First-principles data

Q: What does GFN1-xTB (tight binding) give for a sheet of GeC (germanium carbide) (-0.8% uniaxial strain along the shortest lattice vector)?
A: The lowest optical phonon at the zone centre (negative if imaginary) is 217.5 cm⁻¹.

Task: estimate the PBE result for TaNb (Cmmm) (+1.5% shear strain between [010] and [001]).
Answer: density of states within about 0.2 eV of the Fermi level 1.437 states/eV per atom, mean Fermi velocity 5.218 10⁵ m/s, energy relative to the unstrained cell 0.672 meV/atom and shear stress 0.822 GPa

Task: estimate the PBEsol result for ordered VSe0.5S0.5 (P-6m2).
Answer: lowest optical phonon at the zone centre (negative if imaginary) 205.0 cm⁻¹

Task: estimate the HSEsol result for a sheet of Hf2ZrS6 (strained +0.75% along both in-plane axes).
Answer: ionization energy 6.99 eV